Calculated properties

Q: What does rev-vdW-DF2 give for a Pd_Pt^× center (site 4 of 4) in Pt9Pd2Sb (space group No. 123) (24-atom host supercell, chemical potentials taken from the elemental phases) (remark: doubtful: it includes the strain energy of another functional's geometry)?
A: The defect formation energy is -0.26 eV.

Experiment gives undoped MgSiO3 (enstatite, Pbca) a band gap of 8.8 eV (300 K, normal-incidence specular reflectance).
Q: What does HSE06 give for a C_O center (site 2 of 2) in MgSiO3 post-perovskite (on 1 of 36 sublattice sites) (remark: doubtful: this method may have relaxed the cell to another structure than the given one)?
A: The theoretical widest gap near the Fermi level is 4.641 eV and the theoretical gap between filled and empty levels is 4.641 eV.

Task: estimate the optB88-vdW result for a (110)-oriented MgPtPdAl surface (space group No. 216) (film thickness 13.1 Å) (remark: doubtful: it includes the strain energy of another functional's geometry).
Answer: surface energy 1.33 J/m²

Q: What does r²SCAN give for In2Al2GaP3S3 (space group No. 25)?
A: The bulk modulus is 51 GPa.

Q: What does MACE-MPA-0 (machine-learned potential) give for BaAg2Al (space group No. 194)?
A: The shear modulus (Hill average) is 21.35 GPa, the Young's modulus (Hill average) is 53.89 GPa, the elastic constant C11 is 85.50 GPa, the elastic constant C12 is 32.16 GPa, the elastic constant C13 is 14.71 GPa and the elastic constant C33 is 57.28 GPa.

Task: estimate the PBEsol result for an Al_Ni center in FePtNi2 (space group No. 123) (on 1 of 16 sublattice sites).
Answer: substitution energy -1.18 eV

Q: What does HSE06 give for RbTbZnTe3 (space group Cmcm) (remark: not the ground state)?
A: The theoretical widest gap near the Fermi level is 1.871 eV, the theoretical gap between filled and empty levels is 1.871 eV and the largest spin moment on one atom is 5.913 μB.

Task: estimate the r²SCAN result for a V_Zr^× center in Zr2Ta2WC5 (space group No. 12) (calculated in a cell of 30 atoms).
Answer: mean outward shift of the defect site's first shell of neighbours 0.051 Å and largest shift of a host atom 0.161 Å

Q: What does HSEsol give for a (100)-oriented YbRu2Si2 surface (space group No. 139) (film thickness 6.2 Å)?
A: The theoretical band gap is 0.00 eV.

Task: estimate the SevenNet-0 (machine-learned potential) result for HfTa3SiGe (space group No. 5).
Answer: energy of mixing from HfTa3Si2 and HfTa3Ge2 in the Fmm2 structure 10.43 meV/atom

Q: What does HSE06 give for a (11-20)-oriented TaSnSe2 surface (space group No. 187) (film thickness 10.2 Å) (remark: doubtful: it includes the strain energy of another functional's geometry)?
A: The surface energy is 0.87 J/m².

Task: estimate the BEEF-vdW result for a neutral Al vacancy (next to 10 Al and 2 Ni) in NiAl7 (space group Fm-3m) (64-atom cell) (remark: doubtful).
Answer: density of states within about 0.4 eV of the Fermi level 0.467 states/eV per atom